First-principles data

r2SCAN run on indium nitride InN, (10-10) face, 6.1 Å slab finished: conduction band minimum below the vacuum level = 4.49 eV; vs lab value: InN (P63mc): electron affinity = 5.7 eV
HSE06 run on triclinic rubidium bismuth bromide RbBi2Br7 (P-1, No. 2), (010) face, 9.1 Å slab finished: conduction band minimum below the vacuum level = 3.74 eV
r2SCAN+D3(BJ)-ATM run on monoclinic Cd2Mg2S3Se (Cm, No. 8), (010) face, 4.1 Å slab finished: conduction band minimum below the vacuum level = 3.32 eV
LDA run on ZnBr2 (I-42d), (110) surface, 6.1 Å film finished: conduction band minimum below the vacuum level = 3.80 eV
r2SCAN run on orthorhombic Al3Ga2As4Sb (Imm2, No. 44), (010) face, 4.1 Å slab finished: conduction band minimum below the vacuum level = 3.66 eV
HISS run on orthorhombic barium strontium oxide BaSr2O3 (Immm, No. 71), (100) face, 5.5 Å slab finished: conduction band minimum below the vacuum level = 1.24 eV
rev-vdW-DF2 run on rhombohedral calcium mercury bromide CaHgBr2 (R-3m, No. 166), (11-20) face, 10.4 Å slab (remark: doubtful: the result may owe much to the strain of another method's geometry) finished: conduction band minimum below the vacuum level = 2.69 eV
r2SCAN run on Ba2AuP (Fm-3m), (110) surface, 13.8 Å film finished: conduction band minimum below the vacuum level = 2.27 eV
HISS+SOC run on Sr4BiTe2Br (I4/mmm), (100) surface, 13.2 Å film finished: conduction band minimum below the vacuum level = 2.22 eV
HSE06 run on BaN6 (P21/m), (010) surface, 10.8 Å film finished: conduction band minimum below the vacuum level = 1.01 eV
r2SCAN run on tetragonal cesium thallium vanadium selenide Cs2TlVSe4 (I-42m, No. 121), (001) face, 11.5 Å slab finished: conduction band minimum below the vacuum level = 4.11 eV
HISS+SOC run on Tl2Cu2HfSe4 (C2/m), (010) surface, 5.8 Å film finished: conduction band minimum below the vacuum level = 3.35 eV
PBEsol run on rhombohedral calcium titanium oxide CaTiO3 (R-3, No. 148), (10-11) face, 8.7 Å slab finished: conduction band minimum below the vacuum level = 1.42 eV
r2SCAN run on NaSO2Br (P21/m), (010) surface, 11.0 Å film finished: conduction band minimum below the vacuum level = 4.27 eV
r2SCAN run on RbLi2AcBi2 (P-3m1), (11-20) surface, 9.8 Å film finished: conduction band minimum below the vacuum level = 2.45 eV
HSE06+D3(BJ) run on monoclinic Zr2Hf2S5Te3 (Pm, No. 6), 2D sheet, 1-layer slab finished: conduction band minimum below the vacuum level = 5.06 eV
r2SCAN run on orthorhombic HgGeSe (Pmn21, No. 31), (110) face, 6.6 Å slab finished: conduction band minimum below the vacuum level = 4.03 eV
HISS run on Hf5S7Se3, 2D sheet finished: conduction band minimum below the vacuum level = 4.84 eV
HSE12 run on monoclinic Ga2TeSe (C2/m, No. 12), 2D sheet, 1-layer slab finished: conduction band minimum below the vacuum level = 3.57 eV
LDA run on TlCaTeI, Se_I in a sheet, sublattice concentration 1/9 (remark: doubtful) finished: conduction band minimum below the vacuum level = 6.02 eV
HSE12 run on trigonal hafnium tin selenide Hf2SnSe6 (P-31m, No. 162), 2D sheet, 4-layer finished: conduction band minimum below the vacuum level = 5.53 eV
LDA+U run on orthorhombic CuGeO3 (Pmma), sheet, 2 layers (remark: not the ground state) finished: conduction band minimum below the vacuum level = 6.27 eV
r2SCAN run on zirconium titanium selenide ZrTiSe4, 2D sheet finished: conduction band minimum below the vacuum level = 5.43 eV
SOGGA run on RbLiSnF6 (P312), (11-20) surface, 8.1 Å film finished: conduction band minimum below the vacuum level = 4.28 eV